DFT results

C15H16FeO2 in P21; r²SCAN+rVV10; atomic volume: 8.7 Å^3/atom
C10H11Cl4CuN3 in P-1; HSE06; maximum absolute site-projected moment within Cu spheres: 0.65 Bohr magnetons